First-principles data

According to PBEsol at r²SCAN's lattice, interstitial C in C (space group Fd-3m) (charge -1, D2 but nearly D2d symmetry, local vibrational mode: the highest of 2, mainly a stretch of C-C) has a harmonic vibrational frequency of 1889 1/cm. At the optB88-vdW//rev-vdW-DF2 level, the elementary step CH4* → CH3* + H* on the F-precovered (10.2 per nm²) Si-terminated IrSi(011) surface, axes b < a < c (periodic surface cell of 1.57 square nanometres) (remark: the same calculation in rev-vdW-DF2 missed its lab check on clean surfaces' barriers; the layer has a lower arrangement that the search missed; the surface itself rearranges; the layer rearranges into a lower form than its reference; the search may have missed a lower arrangement of the layer; may include a further rebuilding of the surface; a reactant or product has no intact minimum) shows an Ea,app (from the gas-phase reactant) of 1.04 eV and an ETS(covered) − ETS(clean), both relative to the gas phase of 0.01 eV. At the HSE06 level, an O-site vacancy adjacent to a Ca-on-Hf substitution in baddeleyite-type HfO2 (3-coordinate O site, mean O–Hf bond length 2.08 Å, spin-only moments 0 μB (charge 0) and 1 μB (charge -1), charge -1 in a higher-lying local minimum) (remark: the host also self-traps holes; such energies were too low in their lab check) shows a photon energy of vertical emission on hole capture at charge -1, if radiative of 3.03 eV and a vertical optical transition energy for hole ionization at q = 0 of 5.71 eV. At the r2SCAN level, the 12 O atoms (those within 4 Å of the defect) at an O vacancy (charge 0; the missing O was bonded to 4 In; nearest metals In at 1.7 Å, In at 2.4 Å, In at 2.5 Å, In at 2.8 Å and Zn at 3.7 Å) in a-InZnO (In:Zn = 2:1) (remark: not checked against measurements; a learned potential made the glass; includes a lasting rearrangement of the glass) shows a site-averaged initial-state O 1s CLBE shift relative to the same sites without the defect of 0.35 eV. According to r2SCAN, RhSi (space group P2_13) (B20 prototype) has a Si Bader charge (7 Rh, 6 Si coordination) of 0.86 e and a Rh Bader charge (7 Si, 6 Rh coordination) of -0.86 e. According to r2SCAN, a Ga dangling bond (backed by two As and one O) with added O near the interface of Al2O3 on cation-terminated In0.5Ga0.5As(001) (interface 1 (cation-terminated upper (001) face of In0.5Ga0.5As under Al2O3), 0.4 Å into In0.5Ga0.5As) (remark: one site in one model; a lower structure may be missing; the passivant also bonds to other atoms; includes a wider rearrangement of the stack; the same calculation in HSE06 missed its lab check) has an E(+1/-1) − EV, with EV of In0.5Ga0.5As of 0.16 eV. At the r²SCAN+rVV10 level, a shorted capacitor of polar (Pca21) Hf0.5Zr0.5O2 (001) between O-ended RuO2(100) electrodes (8 cation planes thick, ordered alloy, rutile RuO2 strained to fit the film, abrupt single-domain model, polarization counted from cubic fluorite, with 1/2 O removed and 1/2 F added for each outermost cation at its top interface, polarized toward the top interface, at the interface that the polarization points away from) (remark: not checked against measurements; an electrode reconstructed; the film reconstructed here) shows a number of contacts per unit area between film Zr and electrode O atoms of 5.0 per nm², a d_min(Zr_film–O_electrode) of 2.14 Å, a mean interfacial bond length between film Zr and electrode O of 2.32 Å, a number of contacts per unit area between film Zr and electrode Ru atoms of 7.6 per nm², a d_min(Zr_film–Ru_electrode) of 2.93 Å and a mean interfacial bond length between film Zr and electrode Ru of 3.36 Å. According to BEEF-vdW on rev-vdW-DF2 geometries, an ordered monolayer of the amine C12H27N (R-NH2 → RNH2*, R = dodecyl) on (110) face of bare tantalum (coverage 4.35 molecules nm⁻², 1 per surface cell) (remark: not checked against measurements) has a SAM formation energy per molecule vs the unfunctionalized surface and gas-phase precursor (negative if exothermic) of -1.58 eV and a φ (uncoated substrate) of 5.01 eV. According to optB88-vdW//rev-vdW-DF2, adsorbed HCHO on Me-amd-precovered (2.5 nm⁻²) Rh(111) (1.57 nm² cell, Me-amd: N,N'-dimethylacetamidinate) (remark: the same calculation in rev-vdW-DF2 missed its lab check on clean surfaces) has an adsorbate binding energy (negative = attractive) of -1.23 eV. According to r2SCAN, a Sn-on-Ga substitution adjacent to an Al-on-Ga substitution in beta-Ga2O3 (space group C2/m) (net charge +1, at the Ga lattice position having 6 O atoms 1.94 to 2.07 Å away) (remark: such values missed their lab check, which had only other elements) has a Ga 2p initial-state CLS (binding-energy scale, perfect-crystal reference) of one atom at a distance of 2.7 Å from the defect centre of 0.48 eV, a Ga 2p initial-state CLS (binding-energy scale, perfect-crystal reference) of one atom at a distance of 4.0 Å from the defect centre of 0.28 eV, a Ga 2p initial-state CLS (binding-energy scale, perfect-crystal reference) of one atom at a distance of 4.2 Å from the defect centre of 0.46 eV, a Ga 2p initial-state CLS (binding-energy scale, perfect-crystal reference) of one atom at a distance of 4.5 Å from the defect centre of 0.26 eV and a Ga 2p initial-state CLS (binding-energy scale, perfect-crystal reference) of one atom at a distance of 4.7 Å from the defect centre of 0.45 eV. At the r2SCAN level, GeTe (space group R3m) (polar rhombohedral structure, in biaxial tension in (0001), equal strains in the plane, free along its normal) (remark: past the first instability in r2SCAN) shows a change in volume when biaxially strained by 4% of 4.0 %, a change in volume when biaxially strained by 6% of 6.2 %, a change in volume when biaxially strained by 8% of 8.4 %, a change in volume when biaxially strained by 10% of 10.7 %, a change in volume when biaxially strained by 12% of 12.8 % and a change in volume when biaxially strained by 14% of 13.4 %. According to PBE0-D3(BJ)//ωB97X-D3(BJ), gaseous SeCl(NEt2) (name: chloro(diethylamido)selenium) (remark: not checked against measurements; an electronic state is unsure) has an E(neutral) − E(anion) at the optimised anion geometry (weakly bound fragments) of 3.96 eV.